Computed values

DFT-LDA run on trigonal In3NAs2 [P3m1, no. 156], +1% biaxial strain parallel to (10-10) finished: average DOS within approximately ±0.2 eV of the Fermi level = 0.136 states/eV per atom, strain energy = 1.656 meV atom⁻¹, average of the two in-plane principal stresses (tension taken as positive) = 1.164 GPa
DFT (PBEsol) run on tetragonal RuPt [I4_1/amd, no. 141] finished: average DOS within approximately ±0.2 eV of the Fermi level = 1.021 states/eV per atom, Fermi velocity averaged over the Fermi surface = 4.698 10⁵ m/s, direction-averaged Drude plasma frequency = 6.908 eV, in-plane Drude plasma frequency = 7.597 eV, intraband plasma energy for polarisation parallel to the c axis = 5.264 eV, product of resistivity and electron mean free path, averaged over directions = 5.745 10⁻¹⁶ Ω m²
HSE06 hybrid DFT run on tetragonal BaPtCd3 [I4mm, no. 107], at the lattice parameters of BaPtIn3 finished: average DOS within approximately ±0.2 eV of the Fermi level = 0.453 states/eV per atom
DFT (PBEsol) run on cubic Pd2AgZn [Fm-3m, no. 225], P = 16 GPa finished: average DOS within approximately ±0.2 eV of the Fermi level = 0.171 states/eV per atom, Fermi velocity averaged over the Fermi surface = 10.23 10⁵ m/s
rSCAN run on Ru2Pt [P-6m2] finished: average DOS within approximately ±0.2 eV of the Fermi level = 1.011 states/eV per atom
WC run on trigonal Zr2Ru [P-3m1, no. 164], at the lattice parameters of Ta2Ru finished: average DOS within approximately ±0.2 eV of the Fermi level = 1.072 states/eV per atom
HISS run on tetragonal Hf3NbCN3 [P4/mmm, no. 123] finished: average DOS within approximately ±0.2 eV of the Fermi level = 0.249 states/eV per atom
HISS+SOC run on NbPt2Cu [Pmmm] finished: average DOS within approximately ±0.2 eV of the Fermi level = 0.359 states/eV per atom, Fermi velocity averaged over the Fermi surface = 7.680 10⁵ m/s
r²SCAN-L run on monoclinic HfTa2VC2 [Pm, no. 6], at the lattice parameters of TiTa2VC2 finished: average DOS within approximately ±0.2 eV of the Fermi level = 0.346 states/eV per atom
DFT-LDA run on rutile VO2, P = 2.5 GPa finished: average DOS within approximately ±0.2 eV of the Fermi level = 0.772 states/eV per atom, largest atomic spin magnetic moment = 0.000 Bohr magnetons
HSE06 hybrid DFT run on Rh3Mg2In [P4/mmm] finished: average DOS within approximately ±0.2 eV of the Fermi level = 0.324 states/eV per atom
DFT (PBEsol) run on orthorhombic RuCuAl2 [Cmmm, no. 65] finished: average DOS within approximately ±0.2 eV of the Fermi level = 0.366 states/eV per atom, Voigt–Reuss–Hill shear modulus = 88.89 GPa, E_VRH = 228.0 GPa, ν_VRH = 0.282, longitudinal sound speed in the polycrystalline material = 6.480 km/s, aggregate shear-wave velocity V_S = 3.568 km/s